First-principles data

1. α-cristobalite SiO2(101) slab bearing 4.9 single silanols (≡Si-OH) per square nanometer of surface, band of the antisymmetric C-H stretch of CH3 bonded to Si (6 modes per cell) at the reacting site before the step O-SiMe3* + AlCl3 → O-AlCl2* + SiMe3Cl (earlier: SiMe3(NMe2) binds at O-H and loses NMe2 as HNMe2), 1.6 nm² cell: rev-vdW-DF2 average length of the stretching bonds 1.103 Å
2. otherwise hydrogen-terminated Si(110) surface, band of the Si-H stretch of SiH bonded to Ge and two Si (one mode per cell) at the reacting site after the step SiH3CH3(g) → SiH2CH3* + H* (at two bonded surface atoms (bare Ge and bare Ge)), 1.3 nm² cell: rev-vdW-DF2 (remark: the product may have lower forms) average length of the stretching bonds 1.508 Å